DFT results

Q: What does r2SCAN meta-GGA give for FeNiIr4Ga2 in P4/mmm?
A: The average Bader charge of Fe is 0.90 e, the average Bader charge of Ni is 0.40 e, the average Bader charge of Ir is -0.74 e and the average Bader charge of Ga is 0.84 e.

Task: estimate the r2SCAN+rVV10 result for NaGaCl4 in P212121.
Answer: average Bader charge of Na 0.90 e, average Bader charge of Ga 1.66 e and average Bader charge of Cl -0.64 e

Task: estimate the r2SCAN+U result for WPO5 in P212121.
Answer: average Bader charge of W 2.98 e, average Bader charge of P 3.91 e and average Bader charge of O -1.38 e

Task: estimate the r2SCAN+rVV10 result for Fr2SbCl5 in I4mm.
Answer: average Bader charge of Fr 0.88 e, average Bader charge of Sb 1.62 e and average Bader charge of Cl -0.68 e

Q: What does r2SCAN+rVV10 give for Tl4SnTe3 in I4/mcm?
A: The average Bader charge of Tl is 0.38 e, the average Bader charge of Sn is 0.66 e and the average Bader charge of Te is -0.73 e.

Task: estimate the r2SCAN+rVV10 result for PaI4Cl in I4/m.
Answer: average Bader charge of Pa 2.24 e, average Bader charge of I -0.40 e and average Bader charge of Cl -0.65 e

Q: What does r2SCAN+U+rVV10 give for Ag3WCl8 in C222?
A: The average Bader charge of Ag is 0.60 e, the average Bader charge of W is 2.35 e and the average Bader charge of Cl is -0.52 e.

Task: estimate the r2SCAN meta-GGA result for LaHgGe in C2/m.
Answer: average Bader charge of La 1.47 e, average Bader charge of Hg -0.55 e and average Bader charge of Ge -0.92 e

Task: estimate the r2SCAN+rVV10 result for Th2IrI2 in C2/m.
Answer: average Bader charge of Th 1.82 e, average Bader charge of Ir -2.33 e and average Bader charge of I -0.65 e

Q: What does r2SCAN+rVV10 give for Cs4P2S9 in C2/c?
A: The average Bader charge of Cs is 0.82 e, the average Bader charge of P is 1.67 e and the average Bader charge of S is -0.74 e.

Task: estimate the r2SCAN meta-GGA result for SrHfSi2O7 in C2.
Answer: average Bader charge of Sr 1.66 e, average Bader charge of Hf 2.80 e, average Bader charge of Si 3.32 e and average Bader charge of O -1.59 e

Q: What does r2SCAN meta-GGA give for Ta3Co3C in Fd-3m?
A: The average Bader charge of Ta is 1.23 e, the average Bader charge of Co is -0.53 e and the average Bader charge of C is -2.12 e.